Simulation summary

At the PBE+D3 level, the (010) surface of In2AlAs2Sb (space group Imm2) (8.6 Å film) shows a conduction band minimum below the vacuum level of 3.79 eV.
According to HSEsol, the (11-20) surface of 2H-ScCuO2 (space group P63/mmc) (8.0 Å film) has a conduction band minimum below the vacuum level of 1.44 eV.